Computed values

## Zn2NBr, sheet, +2% biaxial strain in its plane
LDA results
remark: doubtful
electron affinity (EA): 3.35 eV